First-principles data

Calculations on hexagonal 4H-SiC with Al at a doping level of 10^17 cm⁻³ (growth conditions: 1425 °C, anion share 0.8) with VASP (PBEsol with hybrid band edges) (remark: in holes, at the solubility limit) yield a log₁₀ of the upper limit on doping in cm⁻³ of 16.63. With hybrid DFT (HSE06), we obtain for LiBaH3 in Pm-3m a calculated Eg of 3.28 eV. In the lab, PbO (Pbcm) shows a density of 9520 kg/m³, or 9.52 g/cm³ (massicot, β). Calculations on massicot (lead monoxide) with optB86b-vdW yield a theoretical density of 9.49 g/cc and an energy relative to the most stable decomposition products of -190 meV per atom. With VASP (PBEsol), we obtain for WS2 (dopant: Nb, doping density: 10^20/cm³, growth: 1100 °C at anion share 0.9) (remark: in holes, at the solubility limit) a log₁₀ of the upper limit on doping in cm⁻³ of 20.97. With our DFT code (PBEsol), we obtain for Si: silicon with 1 Ga, 1 N and 2 H added, and 1 Si removed, structure ee28ef an energy relative to the initial configuration of -3.12 eV. With DFT (r2SCAN), we obtain for Pb4Ta2O9 in #143 a mean atomic volume of 15.6 Å3/atom. Calculations on Ca2(PO4)Br in Pbcm with DFT (r2SCAN) yield a calculated lowest direct bandgap of 5.25 eV. Calculations on SrLa2O4 in #227 with DFT (r2SCAN) yield a theoretical density of 5.19 g/cc and a cohesion energy of 6.41 eV atom⁻¹. Calculations on a Zr2RuPtAs2(001) slab in #11 with PET-MAD, on structures that it relaxed and DFT didn't (remark: on (001), nearest to Zr) yield a dissociative adsorption energy of N2 with fragments on neighboring sites, relaxed and evaluated with a machine-learned potential of -0.57 eV. Calculations on a crystal of GaAs with beryllium doping of 10^19.9 per cm³, thermally annealed at 550 °C following 1000 °C growth at anion share 0.75 under hydrogen at 10^−1 bar with VASP (PBEsol) yield a log10 hole carrier concentration (cm-3) of 19.90, a log10 of the compensating charge density in cm⁻³ of 16.58, a log₁₀ of the solubility C_sol in cm⁻³ of 20.93 and a supersaturation Δμ of -0.678 eV. Calculations on the F–Si(O)(O)–O–Si–Cl dimer with DFT-PBE yield an E_strain + E_steric of 0.44 eV per dimer and an ionisation potential of 6.00 eV. Calculations on LuYCu4 in #44 with DFT (r2SCAN) yield a total magnetic moment per atom of 0.00 μ_B/atom.